Calculated properties

According to HSE06, a neutral Tl vacancy (site 3 of 3) in Tl3TiOF5 [P1] (30-atom cell, from the pure elements) has an E_form of 2.53 eV.
At the rev-vdW-DF2 level, a neutral vacancy on the selenium sublattice (V_{Se}) (site 3 of 4) in Hf3PtS4Se4 [Cm, monoclinic] (24-atom supercell, referenced to the pure elements) shows an E_form of 1.74 eV.
At the PBEsol level, a neutral vacancy on the nitrogen sublattice (V_{N}) (site 1 of 3) in PbN3Cl [P21/m, monoclinic] (40-atom supercell, referenced to the pure elements) (remark: doubtful) shows an E_form of 0.38 eV.
At the r²SCAN+D3(BJ)-ATM level, a neutral vacancy on the chlorine sublattice (V_{Cl}) in Ba3In2O5Cl2 [I4/mmm, tetragonal] (24-atom supercell, referenced to the pure elements) shows an E_form of 4.61 eV.
At the PBEsol level, a neutral vacancy on the lithium sublattice (V_{Li}) in a sheet of Li2TeI6 (63-atom supercell, referenced to the pure elements) shows an E_form of 3.51 eV.
At the r²SCAN+rVV10 level, a neutral tellurium interstitial (Te_{i}) in KInTe2 [I4/mcm, tetragonal] (32-atom supercell, referenced to the pure elements) shows an E_form of 1.69 eV.
At the r2SCAN level, a neutral Pd vacancy (next to 12 Pd) in CoPd7 [Fm-3m] (32-atom cell, Pd-rich) (remark: doubtful) shows an E_form of 1.64 eV.
According to HSE06, neutral gallium on the boron site (Ga_{B}) in Ga3BNP3 [Amm2, orthorhombic] (48-atom supercell, referenced to the pure elements) (remark: doubtful: it includes the strain energy of another functional's geometry) has an E_form of -0.03 eV.
At the PET-OMat-S (machine-learned potential) level, a neutral Ta-on-W antisite (next to 8 Ta) in Ta7W5 [Cmmm] (24-atom cell, W-rich) shows an E_form of 0.40 eV.
According to PBEsol, a neutral vacancy on the sulfur sublattice (V_{S}) in HfSnS2 [R-3m, rhombohedral] (36-atom supercell, referenced to the pure elements) has an E_form of 3.68 eV.
According to PET-OMAD-S (machine-learned potential), a neutral vacancy on the lutetium sublattice (V_{Lu}) in LiLuNiGe [F-43m, cubic] (32-atom supercell, referenced to the pure elements) has an E_form of -0.47 eV.
According to HSE06, a neutral vacancy on the indium sublattice (V_{In}) (site 2 of 3) in ordered In0.375Al0.625P0.125As0.875 [Pm, monoclinic] (32-atom supercell, referenced to the pure elements) (remark: doubtful: it includes the strain energy of another functional's geometry) has an E_form of 4.17 eV.
According to PBEsol, a neutral vacancy on the titanium sublattice (V_{Ti}) (next to 4 Ti and 12 Zn) in ordered Zr0.25Ti0.75Zn2 [P3m1, trigonal] (36-atom supercell, referenced to the pure elements) has an E_form of 2.24 eV.
According to LDA, a neutral vacancy on the arsenic sublattice (V_{As}) in Sc6SiAs2Se3 [C2/m, monoclinic] (36-atom supercell, referenced to the pure elements) (remark: doubtful: it includes the strain energy of another functional's geometry) has an E_form of 3.82 eV.
At the r2SCAN level, neutral aluminum on the gold site (Al_{Au}) in La2AuAl6Ge4 [R-3m, rhombohedral] (52-atom supercell, referenced to the pure elements) (remark: doubtful) shows an E_form of 2.61 eV.
According to OFR2, a neutral vacancy on the nickel sublattice (V_{Ni}) in ScRuNiSi2 [I-4m2, tetragonal] (25-atom supercell, referenced to the pure elements) (remark: doubtful: it includes the strain energy of another functional's geometry) has an E_form of 2.35 eV.